compound  space group  system  experimental value  method  computed band-gap energy [eV]
Ge₂O₃  R3̄  2D sheet, 2 layers  -  HSE06  4.29
LaC₈  P6/mmm  (101̄1)-oriented surface, 12.7 Å film  -  HSE06  0.00
Hf₃S₃Se₂Te  R3  2D sheet, 1 layer  -  HSE06+D3  1.19
CoNiCu₂  R3m  (112̄0)-oriented surface, 5.0 Å film  -  HSE06  0.00
PdIn3  Cmcm  -  -  r2SCAN  0.00
Zr3Pd2Pt2As4  Fmm2  -  -  HSE06  1.15
Zr₃SiO  Cmcm  (100)-oriented surface, 3.5 Å film  -  HSE06  0.00
ZrPd2In  Fm-3m  (110) surface, 6.9 Å film  bulk ZrPd2In (Heusler, Fm-3m): band gap = 0 eV (a metal, no gap)  HSE06  0.00
CdZn₄Se₄Te  I4̄m2  (100)-oriented surface, 4.1 Å film  -  HSE06  2.85
Ru3PtGeSi3  -  (110) film, about 11 Å thick  -  HISS  0.00
B19 WIr  Pmma  (001)-oriented surface, 19.2 Å film  -  LDA  0.00
ZrNbMn₄  P3̄m1  -  -  HISS  0.00